Simulation summary

## I4₁/a SrWO₄ (001) covered by P6₃/mmc Zn (0001)
r²SCAN+rVV10 with HSE06 band edges results
remark: this method failed a lab check: a barrier's change between two metals on one substrate
barrier height Φ_Bn: 1.31 eV
barrier height Φ_Bp: 4.64 eV

## 1L MoTe₂ supported on Co (0001)
r²SCAN+rVV10 with HSE06 band edges results
remark: this method failed a lab check: a barrier's change between two contacts, against spectra
barrier height Φ_Bn: 0.625 eV
barrier height Φ_Bp: 0.751 eV

## P-3m1 TiSe2(0001) on R-3c AlF3(0001)
r²SCAN+rVV10 with HSE06 band edges results
remark: this method failed a lab check: a barrier's change between two metals on one substrate
barrier height Φ_Bn: 1.93 eV
barrier height Φ_Bp: 8.82 eV

## Fm-3m Ag(110) on C2/c LiTa3O8(110)
r²SCAN+rVV10 with HSE06 band edges results
remark: this method failed a lab check: a barrier's change between two metals on one substrate
barrier height Φ_Bn: 0.196 eV
barrier height Φ_Bp: 4.71 eV